Calculations on a substitutional phosphorus impurity at the tellurium site in Ag2 S3 Sn1 Te1 Zn1 [P1, No. 1] (substituted fraction x = 1/4) with r2SCAN+rVV10 yield a net magnetic moment of the simulation cell (spin only) of 0.995 μB and a maximum local spin moment of 0.252 μB.
With DFT-HSE06, we obtain for Mo1 Rh4 [I4/m, No. 87] a calculated E_gap of 0.00 eV.
Calculations on ordered PbS₀.₂Te₀.₄Se₀.₄ [Imm2, No. 44] with DFT-HSE06 yield a D_calc of 7.944 g/cm^3, an average distance from each atom to its closest neighbor of 3.051 Å, a lattice constant a of 4.421 Å, a unit-cell parameter b of 6.298 Å, a lattice parameter c of 22.24 Å and an average distance between Se and its 6 nearest neighbours of 3.134 Å.
With DFT-r2SCAN, we obtain for a substitutional cadmium impurity at the gallium site (site 3 of 3) in Ga5 In1 Sb6 [P4̄m2, No. 115] (substituted fraction x = 1/10) a substitution energy E_sub of 0.69 eV.
With BEEF-vdW, we obtain for the (110) surface of Mg3AuZn2 [P4/mmm] (9.3 Å film) a calculated E_gap of 0.00 eV.
Calculations on VFe2S4 [Cm] with DFT-r2SCAN (remark: doubtful: a missing or small moment may come from starting with too little spin, or none) yield an average distance between V and its 6 nearest neighbours of 2.370 Å and an average distance between Fe and its 6 nearest neighbours of 2.301 Å.
Calculations on a substitutional lead impurity at the manganese site (site 2 of 2) in Cr1 Mn3 S6 [R3̄, No. 148] (substituted fraction x = 1/9) with PBEsol+DMFT yield a highest long-lived on-site d-electron moment in the paramagnetic (PM) phase of 4.247 μB and a maximum equal-time d-shell moment of 4.326 μB.
With PET-OMAD-S (machine-learned potential), we obtain for Al4 Cu1 Ru1 [P4/nbm, No. 125] a lowest zone-centre optic mode frequency (negative when imaginary) of 110.3 cm⁻¹.